DFT results

An isolated [100] wire in vacuum, 0.58 nm in diameter, of HfSi2 (No. 63) (6 atoms/cell, cell formula Hf2Si4, competing magnetic solution, m_max = 0.15 μ_B, Σm_i = 0.36 μ_B) was studied in r2SCAN meta-GGA (remark: magnetic here, unlike the bulk, perhaps spuriously), where its energy per 6-atom cell above the magnetic state with local moments of up to 0.16 μB totaling 0.46 μB equals -0.015 eV.
Within HSE06 hybrid DFT, the (V_Al–Ge_Al) defect complex in w-AlN (charge 0, spin 1, about C1 symmetry, nucleus: N with 3 Al at 1.87 Å, 3.47 Å from the atom with the most spin) is found to have a ¹⁴N A-tensor eigenvalue of smallest magnitude of -3.81 MHz, a nitrogen-14 hyperfine interaction tensor eigenvalue with the middle absolute value of -4.05 MHz, a largest-magnitude principal value of the ¹⁴N hyperfine tensor of 49.5 MHz and a part of the ¹⁴N hyperfine constant a_iso due to core-electron spin polarization of -17.7 MHz.
Li on Ga's site in β-Ga2O3 (C2/m) (charge 0, spin 1, on the Ga site with 4 O at a mean 1.84 Å, about C1 symmetry, nucleus: Ga with 6 O at 1.92 to 2.08 Å, 4.41 Å from the atom with the most spin) was studied in HSE06 hybrid DFT (remark: the isotropic part lacks core polarization), where its gallium-69 hyperfine parameter along the principal axis of weakest coupling equals -27.4 MHz, its gallium-69 hyperfine parameter along the principal axis of second-strongest coupling equals -28.0 MHz and its largest-magnitude principal value of the ⁶⁹Ga hyperfine tensor equals -28.4 MHz.
Within PBEsol ΔSCF on r2SCAN+rVV10 geometries, an O atom (in C2H3O2; bonded to C; accepting an H bond from O) of reacted acetic acid (split into C2H3O2 (on Ta) and H (on O)) on a-Ta2O5 with OH coverage of 4.7 nm⁻² (surface coverage 0.79 nm⁻²) (remark: its lab check passed, but had no case like this; one small patch, and a learned potential made the glass; the surface is metastable, as it has a lower form; other products may be lower) is found to have an O 1s BE (vs. E_vac of the adsorbate-free surface, one-point calibration to experiment) of 536.32 eV and an O 1s chemical shift referenced to the substrate's own O 1s line of 0.98 eV.
the reaction SiH3Cl* → SiH2Cl* + H* on Co/Si-terminated CoSi(100) precovered with 3.4 CO per nm² (1.17 nm² cell) was studied in RPBE//rev-vdW-DF2, where its reverse activation energy relative to the separately adsorbed products equals 0.37 eV and its apparent activation barrier, referenced to the gas-phase reactant equals -0.44 eV.
Within HSE06 on r2SCAN geometries, a primary knock-on indium atom in InP (No. 216) (E_PKA = 11.9 eV, single run, coordination 4 P, 144-atom box, 0 K, recoil angle ≈3° to [111] and 3° to a PKA-to-neighbor bond vector, impact parameter b = 0.1 Å for P 2.5 Å ahead) (remark: not checked against measurements) is found to have a stored energy E_stored of the displacement damage after structural relaxation of 7.59 eV.
The (Li_i–In_Hf) defect complex in m-HfO2 (charge -1, spin 1/2, about C1 symmetry, nucleus: In with 7 O at 2.14 to 2.42 Å and 1 Li at 2.42 Å, part of the defect, 4.95 Å from the atom with the most spin) was studied in DD-PBE0 on HSE06 geometries (remark: this charge is never the stable one), where its quadrupolar coupling constant CQ of ¹¹⁵In equals 87.7 MHz and its Voronoi atomic spin population ρ equals 0.000 electrons.
Within TASK, interstitial H near the interface of Al2O3 on In0.5Ga0.5As(110) (0.1 Å into the amorphous Al2O3 from interface 2, the lower (110) face of In0.5Ga0.5As against Al2O3, bonded to 1 As at charge +1, bonded to 1 As at charge -1) (remark: one site in one model; one charge is only metastable; the same calculation in HSE06 missed its lab check) is found to have a thermodynamic charge-state transition energy (+1/0) from the valence band top of In0.5Ga0.5As of 1.44 eV.
a bilayer of WSSe (Se-W-S from the bottom) on WSSe (S-W-Se from the bottom) in AbA AbA stacking (-4% in-plane biaxial strain, sites labeled bottom to top, uppercase for anions and lowercase for cations) was studied in HSE06-D3(BJ) on r2SCAN+rVV10 geometries (remark: not checked against measurements; sensitive to the layer spacing, which this method didn't relax), where its total energy referenced to the AbA BcB-stacked structure equals 115.77 meV per unit cell.
Within DFT (PBEsol), a single Ru adatom on Cu(110) under 1.5% of biaxial compression (remark: not checked against measurements) is found to have an activation barrier for atomic exchange between the adatom and the surface layer of 0.277 eV.
the first transition state in the aqueous cleavage of the Si-Si bond of SiF3-SiH2F (a cluster model of silicon) by water (3 further explicit waters, in pure water, associative path; at this point: Si-O forms and H transfer) was studied in ωB97M-V/SMD//B3LYP-D4, where its WBI(Si–Si_leaving) equals 0.87, its IAO partial charge of the central Si equals 1.66 e, its charge of the departing Si atom in the intrinsic atomic orbital basis equals 0.85 e and its Wiberg bond index of the forming Si–O bond equals 0.22.
Within r2SCAN meta-GGA, Sb substituting for Si at the coincidence interface of Pnma NiSi(010) with Ta-terminated WC-type TaN(0001) (substitutional on Si (2.9 Å from the interface plane, one solute per 1.42 nm²), 5:19 commensurate cells, misorientation 7.4°, TaN strains 3.5% and -3%) (remark: not checked against measurements; an idealized interface, with no sites tried inside the TaN) is found to have an energy change on moving the solute from a substitutional site in bulk NiSi to the segregation site of -0.26 eV.
La–K co-substituted SrZrO3 perovskite, 1 La + 1 K on Sr sites in a 8-f.u. cell (cell relaxed to zero stress, most favorable configuration found, in space group Pm, pseudocubic coordinate system with a ≤ b ≤ c) was studied in DFT-LDA (remark: the same calculation in r2SCAN+rVV10 missed its lab check; the cell is polar, so this may be a frozen ferroelectric's response), where its soft-mode frequency ωs in the a direction equals 118 cm-1, its soft-mode frequency (E ∥ b) equals 218 cm-1, its c-axis soft-mode frequency equals 158 cm-1, its soft-mode fraction of the ionic dielectric constant along a equals 0.16, its soft-mode fraction of the ionic dielectric constant along b equals 0.22 and its fraction of the c-axis ionic permittivity due to the soft mode equals 0.13.
the reaction Zr(N(CH3)2)3(Cp)* → Zr(N(CH3)2)3* + (Cp)* on Si-terminated ZrSi2(021) (axes c < a < b) was studied in harmonic transition-state theory on rev-vdW-DF2 (remark: this method missed its lab check on barriers; the path may rise further; only an estimate, as no saddle converged), where its log10 kf(200 °C) in s⁻¹ equals 4.2, its log10 kf(300 °C) in s⁻¹ equals 6.0, its log10 kf(400 °C) in s⁻¹ equals 7.3, its log10 of the reverse rate coefficient in s⁻¹ per surface site at 300 °C, for unit coverages of the reacting species equals 0.4 and its log10 of the probability of reaction per surface impingement from the gas at 300 °C equals -3.4.
An N atom (bonded to 3 Si at 1.73 to 1.74 Å; 2.8 Å from the defect's centre; 3.7 Å into the amorphous Si3N4 from the other interface) at an N vacancy (charge 0; spin moment 1 μB; 4.3 Å into the amorphous Si3N4 from the interface) in a stack of Si3N4-covered Si(001) was studied in HSE06 ΔSCF (remark: atoms' shifts narrowly missed their lab check; one small model of the interface; the mean of any spin-split line), where its XPS binding-energy shift of N 1s from the same atom's defect-free value equals 0.02 eV.
Within r2SCAN meta-GGA, an O atom (bonded to 1 In, 1 Ga and 1 Zn at 1.83 to 2.13 Å) in In-Ga-Zn oxide (amorphous, 1:2:1 metal atomic ratio) (defect-free, melt-quenched sample 6) (remark: such values missed their lab check; a learned potential made the glass) is found to have a ¹⁷O quadrupolar coupling constant C_Q of 4.75 MHz and a quadrupolar asymmetry of 0.85.